DFT results

Crystal & Space group & Case & Functional & Remark & Result \\
\hline
Ti$_{5}$In$_{6}$ (001) surface & #71 & 19.8 Å thick layer & r²SCAN & - & density of states within about 0.2 eV of the Fermi level 0.869 states/eV per atom \\
PtAu3 & P-6m2 & - & SCAN+rVV10 & - & density of states within about 0.2 eV of the Fermi level 0.357 states/eV per atom; mean Fermi velocity 9.614 10⁵ m/s \\
ordered InAs$_{0.6}$Sb$_{0.4}$ (100) surface & #12 & 9.3 Å thick layer & LDA & - & density of states within about 0.2 eV of the Fermi level 0.500 states/eV per atom \\
ScHfCoZn & #99 & - & PBEsol & - & density of states within about 0.2 eV of the Fermi level 0.817 states/eV per atom; mean Fermi velocity 3.017 10⁵ m/s; spin polarisation near the Fermi level -9.90 %; shear modulus (Hill average) 47.50 GPa; Young's modulus (Hill average) 125.4 GPa; elastic constant C11 170.8 GPa \\
YPt$_{2}$Sn & - & thin film exposing the (10$\bar{1}$0) face, ≈12 Å thick, Pt → Ni substitution at the outermost Pt sites & optPBE-vdW & - & density of states within about 0.2 eV of the Fermi level 0.528 states/eV per atom \\
Ta$_{4}$SnC$_{2}$As & #187 & - & r²SCAN & - & density of states within about 0.2 eV of the Fermi level 0.364 states/eV per atom \\
Zr$_{2}$TiSi$_{2}$ (100) surface & #127 & 10.2 Å thick layer & HSE06 & - & density of states within about 0.2 eV of the Fermi level 0.702 states/eV per atom \\
SrCaZn2Si2 & P-3m1 & (11-20) surface, 4.2 Å film & BEEF-vdW & - & density of states within about 0.2 eV of the Fermi level 0.264 states/eV per atom \\
Ti$_{3}$CrN$_{4}$ (11$\bar{2}$0) surface & #166 & 5.9 Å thick layer & r²SCAN & - & density of states within about 0.2 eV of the Fermi level 0.352 states/eV per atom; spin polarisation near the Fermi level -6.55 %; largest spin moment on one atom 3.176 μB \\
W$_{5}$Mo (110) surface & #123 & 4.5 Å thick layer & HSE06 & doubtful & density of states within about 0.2 eV of the Fermi level 0.604 states/eV per atom \\
Rh2CoSe6 & C2/m & - & HSE06 & - & density of states within about 0.2 eV of the Fermi level 0.195 states/eV per atom \\
BaRuCoO$_{5}$ (010) surface & #15 & 9.3 Å thick layer & PBEsol & - & density of states within about 0.2 eV of the Fermi level 0.537 states/eV per atom; spin polarisation near the Fermi level -55.80 %; largest spin moment on one atom 2.368 μB \\
TaMoB & - & thin film exposing the (001) face, ~8 Å thick, indexed on the ordered crystal's axes, outermost Mo replaced by Ni & r²SCAN & - & density of states within about 0.2 eV of the Fermi level 0.799 states/eV per atom \\
Pt3In & I4/mmm & (100) surface, 6.1 Å film & r2SCAN+SOC & - & density of states within about 0.2 eV of the Fermi level 0.777 states/eV per atom \\
La6Sn3O2 & I4/mmm & (101) surface, 14.3 Å film & r²SCAN & - & density of states within about 0.2 eV of the Fermi level 0.693 states/eV per atom \\
CaFe$_{2}$Si$_{2}$ (101) surface & #139 & 10.8 Å thick layer & HSE12s & - & density of states within about 0.2 eV of the Fermi level 0.328 states/eV per atom; spin polarisation near the Fermi level 28.04 %; largest spin moment on one atom 3.291 μB \\
Nb$_{4}$AlGeC$_{2}$ (11$\bar{2}$0) surface & #187 & 4.7 Å thick layer & PBEsol & doubtful & density of states within about 0.2 eV of the Fermi level 0.455 states/eV per atom \\
AuSnAs (11$\bar{2}$0) surface & #156 & 9.8 Å thick layer & r2SCAN+SOC & - & density of states within about 0.2 eV of the Fermi level 0.532 states/eV per atom \\
PtIn2 & Fm-3m & (311) surface, 3.8 Å film & PBEsol & - & density of states within about 0.2 eV of the Fermi level 0.744 states/eV per atom \\
Ag$_{4}$Sn (101) surface & #87 & 3.5 Å thick layer & r²SCAN & - & density of states within about 0.2 eV of the Fermi level 0.355 states/eV per atom \\
CaRuIrSi$_{2}$ & #119 & - & HSE12s & - & density of states within about 0.2 eV of the Fermi level 0.387 states/eV per atom \\
Pd3AuSb8 & R-3 & (0001) surface, 11.3 Å film & LDA & - & density of states within about 0.2 eV of the Fermi level 0.479 states/eV per atom \\
Y$_{5}$Au$_{4}$Al (110) surface & #123 & 5.0 Å thick layer & r2SCAN+SOC & doubtful & density of states within about 0.2 eV of the Fermi level 1.010 states/eV per atom \\
Cr$_{4}$Ni (010) surface & #69 & 3.9 Å thick layer & PBEsol & - & density of states within about 0.2 eV of the Fermi level 1.093 states/eV per atom \\
NbPtGe & #187 & - & PBEsol & - & density of states within about 0.2 eV of the Fermi level 0.714 states/eV per atom; mean Fermi velocity 3.608 10⁵ m/s; shear modulus (Hill average) 68.56 GPa; Young's modulus (Hill average) 185.7 GPa; elastic constant C11 328.2 GPa; elastic constant C12 226.3 GPa \\
Pt$_{5}$Al & #12 & - & rev-vdW-DF2 & - & density of states within about 0.2 eV of the Fermi level 0.819 states/eV per atom \\
AuCu$_{3}$In (001) surface & #74 & 19.1 Å thick layer & r2SCAN+SOC & - & density of states within about 0.2 eV of the Fermi level 0.285 states/eV per atom \\
MgYAlGe2 & P3m1 & - & r2SCAN+SOC & - & density of states within about 0.2 eV of the Fermi level 0.127 states/eV per atom \\
MgScPd$_{4}$Ga$_{2}$ (10$\bar{1}$0) surface & #166 & 6.4 Å thick layer & r²SCAN & - & density of states within about 0.2 eV of the Fermi level 0.474 states/eV per atom \\
NbMoSi (001) surface & #62 & 12.0 Å thick layer & vdW-DF-cx & - & density of states within about 0.2 eV of the Fermi level 0.833 states/eV per atom \\
FeCo$_{7}$ (11$\bar{2}$0) surface & #187 & 6.1 Å thick layer & HSE06 & doubtful: the cells may differ in a second way, such as a distortion that only some of them made, so their differences needn't come from the stated change & density of states within about 0.2 eV of the Fermi level 0.192 states/eV per atom \\
Mg$_{6}$Pt$_{5}$Ag (001) surface & #10 & 13.7 Å thick layer & r2SCAN+D3(BJ) & - & density of states within about 0.2 eV of the Fermi level 0.263 states/eV per atom \\